{"formula": "K4SrSi3O9", "sg": "Ama2", "xc": "r2SCAN", "Si–O nearest-neighbor distance [Å]": 1.59, "Sr–O nearest-neighbor distance [Å]": 2.39, "K–O nearest-neighbor distance [Å]": 2.57}
{"formula": "LaIrCuGe2", "sg": "I-4m2", "xc": "r2SCAN", "interband ε_2 at 3 eV": 10, "interband ε_2 at 5 eV": 9.1}
{"formula": "C12H10Br2", "sg": "C2/c", "xc": "r²SCAN+rVV10", "K_0 [GPa]": 13}
{"formula": "HfV6Sn6", "sg": "P6/mmm", "xc": "r2SCAN", "elastic constant C11 [GPa]": 228, "elastic constant C12 [GPa]": 55.4, "elastic constant C13 [GPa]": 48.6, "elastic constant C33 [GPa]": 259, "elastic constant C44 [GPa]": 77.7}
{"formula": "CaRu4B4", "sg": "P4_2/nmc", "xc": "r2SCAN", "ħω_p (intraband, unscreened) [eV]": 3.41, "lowest bare plasma energy over all polarisations [eV]": 3.00, "lowest bulk plasmon energy [eV]": 21.53, "plasmonic FOM (−Re ε/Im ε) at 633 nm": 0.09, "solar energy absorption of an opaque layer [%]": 42, "T_vis of a 10 nm film [%]": 22}
{"formula": "KVO2F2", "sg": "P2_1/m", "xc": "r2SCAN", "V/N [Å³/atom]": 14.8}
{"formula": "Na3Ce2CrS6", "sg": "C2/m", "xc": "r2SCAN", "plasma frequency ω_p [eV]": 0.27, "rms band velocity at the Fermi level [×10⁵ m/s]": 0.53, "λ × ρ_0 [×10⁻¹⁶ Ω m²]": 468, "smallest principal plasma frequency [eV]": 0.15, "largest principal value of ω_p [eV]": 0.38, "figure of merit ρλ along the optimal transport axis [×10⁻¹⁶ Ω m²]": 286}
{"formula": "Li6CuB4O10", "sg": "P1", "xc": "r²SCAN+U", "mean Bader effective charge Q_B of Li [e]": 0.90, "mean Bader effective charge Q_B of Cu [e]": 1.22, "mean Bader effective charge Q_B of B [e]": 2.41, "mean Bader effective charge Q_B of O [e]": -1.63}
{"formula": "Ba3Fe3TaSi2O14", "sg": "P321", "xc": "r²SCAN+U", "mean atoms-in-molecules (AIM) basin volume for Ba [Å^3]": 24.3, "mean atoms-in-molecules (AIM) basin volume for Fe [Å^3]": 9.2, "mean atoms-in-molecules (AIM) basin volume for Ta [Å^3]": 8.9, "mean atoms-in-molecules (AIM) basin volume for Si [Å^3]": 2.9, "mean atoms-in-molecules (AIM) basin volume for O [Å^3]": 15.7}
{"formula": "ZrNi9In2", "sg": "R-3m", "xc": "r2SCAN", "occupation n_4d per Zr atom": 3.1, "DOS-weighted average of E − E_F over occupied Zr 4d states [eV]": -2.82, "occupation n_3d per Ni atom": 8.8, "DOS-weighted average of E − E_F over occupied Ni 3d states [eV]": -2.04, "occupation n_5s per In atom": 1.2, "DOS-weighted average of E − E_F over occupied In 5s states [eV]": -6.66}
{"formula": "AuSbSe", "sg": "Pc", "xc": "r²SCAN+rVV10", "EFG V_zz (Sb) [×10²¹ V/m²]": 27.1, "asymmetry parameter of the electric field gradient at Sb": 0.68, "magnitude of the Sb quadrupole coupling constant [MHz]": 356, "highest nuclear quadrupole resonance frequency of antimony [MHz]": 99.4, "EFG V_zz (Se) [×10²¹ V/m²]": -15.5, "asymmetry parameter of the electric field gradient at Se": 0.62}
{"formula": "TaNb6Sn", "sg": "Pm-3", "xc": "r2SCAN", "elastic constant C11 [GPa]": 290, "elastic constant C12 [GPa]": 122, "elastic constant C44 [GPa]": 75.7}